## Nd3K2Te2Se2S in R3m
r2SCAN+rVV10 results
shear modulus: 26 GPa
Young's modulus: 64 GPa

## Zn4Hg3Se7 in P63
r2SCAN meta-GGA results
shear modulus: 21 GPa
Young's modulus: 57 GPa

## Cu2Ti2O5 in C2/m
r2SCAN+U results
shear modulus: 48 GPa
Young's modulus: 125 GPa

## Al3ZnGeN5 in P1
r2SCAN meta-GGA results
shear modulus: 120 GPa
Young's modulus: 301 GPa

## Hf3Ta2Si3B in P63/mcm
r2SCAN meta-GGA results
shear modulus: 138 GPa
Young's modulus: 334 GPa

## Mo2TiC2 in Cmcm
r2SCAN meta-GGA results
shear modulus: 128 GPa
Young's modulus: 335 GPa

## Zr2Y2N3 in C2/m
r2SCAN meta-GGA results
shear modulus: 106 GPa
Young's modulus: 260 GPa

## Mg4ZnO5 in I4/m
r2SCAN meta-GGA results
shear modulus: 120 GPa
Young's modulus: 293 GPa